Simulation summary

monoclinic KAmAsS$_{4}$ [P2$_{1}$/m, monoclinic] by r2SCAN+rVV10 -> electron density of states mass 2.0 m_e, effective density of conduction states at 300 K 7.1e+19 per cm³, distance to the next conduction band of its spin 0.07 eV, hole density of states mass 20 m_e, effective density of valence states at 300 K 2.3e+21 per cm³, distance to the next valence band of its spin 0.04 eV
trigonal CsNaHfF$_{6}$ [P$\bar{3}$1c, trigonal] by r²SCAN -> hole mass (in the ab plane) 8.6 m_e, hole mass (along c) 5.0 m_e
beta-KCeF$_{4}$ by r2SCAN+U -> magnetic moment 0.17 μB per atom
trigonal LaGa(PO$_{4}$)$_{2}$ [P$\bar{3}$, trigonal] by r²SCAN -> gap slope with pressure 54.6 meV/GPa, calculated gap slope with log volume -3.82 eV, calculated least direct gap slope with log volume -4.17 eV, hydrostatic bulk modulus 70.0 GPa
tetragonal V$_{2}$MoAu [P4/mmm, tetragonal] by r²SCAN -> volume 15.0 Å³ per atom
monoclinic Zr$_{4}$Nb$_{3}$ [P2$_{1}$/m, monoclinic] by r²SCAN -> states at the Fermi level per eV per atom of its element (Zr 4d) 1.20, states at the Fermi level per eV per atom of its element (Nb 4d) 1.13
monoclinic Na$_{2}$NiInO$_{4}$ [P2/m, monoclinic] by r2SCAN+U -> mean Bader charge (Na) 0.86 e, mean Bader charge (Ni) 1.40 e, mean Bader charge (In) 1.88 e, mean Bader charge (O) -1.25 e
orthorhombic Ca$_{2}$Ni$_{2}$Au [Immm, orthorhombic] by r²SCAN -> states at Fermi level with spin-orbit coupling 0.47 per eV per atom
Pd2SnP [Pnma] by r²SCAN -> states at the Fermi level 0.27 per eV per atom
monoclinic NaAg$_{2}$SnF$_{8}$ [P2/m, monoclinic] by HSE -> calculated band gap 1.19 eV
monoclinic RaLuF$_{5}$ [C2/c, monoclinic] by r²SCAN -> electron effective mass 0.46 electron masses
C9H12BIO5 [P-1] by r2SCAN+rVV10 -> bulk modulus 15 GPa
C4H10CuN2O4 [C2/m] by r2SCAN+rVV10 -> hole density of states mass 10 m_e, effective density of valence states at 300 K 8.3e+20 per cm³, distance to the next valence band of its spin 0.00 eV
tetragonal Y$_{2}$NiIr$_{4}$Ge$_{3}$ [P$\bar{4}$m2, tetragonal] by r²SCAN -> site moments (Ni) 0.35 μB
tetragonal Ce(IO$_{3}$)$_{4}$ [P4$_{2}$/n, tetragonal] by r2SCAN+rVV10 -> nearest neighbours (I–O) 1.80 Å, nearest neighbours (Ce–O) 2.34 Å
Ag7Te2Se2 [Cm] by r²SCAN -> resistivity times mean free path along worst axis 108 ×10⁻¹⁶ Ω m²
rhombohedral FrPd$_{2}$O$_{3}$ [R$\bar{3}$m, rhombohedral] by r²SCAN -> electron density of states mass 18 m_e, effective density of conduction states at 300 K 1.9e+21 per cm³, distance to the next conduction band 0.00 eV, hole mass 2.5 m_e, hole density of states mass 6.5 m_e, effective density of valence states at 300 K 4.2e+20 per cm³
rhombohedral ScH$_{2}$Cl [R$\bar{3}$m, rhombohedral] by r2SCAN+rVV10 -> distance to the next valence band 2.56 eV
monoclinic Fe$_{2}$Sb$_{3}$Te [Pm, monoclinic] by r²SCAN -> states at the Fermi level per eV per atom of its element (Fe 3d) 0.55, states at the Fermi level per eV per atom of its element (Sb 5s) 0.009, states at the Fermi level per eV per atom of its element (Sb 5p) 0.13, states at the Fermi level per eV per atom of its element (Te 5s) 0.008, states at the Fermi level per eV per atom of its element (Te 5p) 0.12
K2CaNpF8 [I-4m2] by r2SCAN+U -> magnetic moment 0.25 μB per atom
monoclinic SrLaMnNbO$_{6}$ [Pc, monoclinic] by r2SCAN+U -> field gradient Vzz (Sr) -4.79 ×10²¹ V/m², field gradient's asymmetry (Sr) 0.39, quadrupole coupling size (Sr) 35.3 MHz, highest NQR line (Sr) 5.81 MHz, field gradient Vzz (La) -10.5 ×10²¹ V/m², field gradient's asymmetry (La) 0.35
monoclinic InGaF$_{4}$ [C2/c, monoclinic] by r²SCAN -> shear modulus 22.2 GPa, Young's modulus 56.3 GPa, Poisson ratio 0.27, density 5.07 g/cm³, hydrostatic bulk modulus 40.3 GPa, universal anisotropy index 3.1
rhombohedral Sr$_{2}$Ni$_{2}$Cu [R$\bar{3}$m, rhombohedral] by r2SCAN+rVV10 -> absorption of a small sphere in water (400 to 700 nm) 32 μm²/μm³, absorption of a small sphere in water (700 to 1350 nm) 11 μm²/μm³
Mn2InC [P63/mmc] by r²SCAN -> elastic constant (C11) 272 GPa, elastic constant (C12) 70.8 GPa, elastic constant (C13) 73.0 GPa, elastic constant (C33) 246 GPa, elastic constant (C44) 81.7 GPa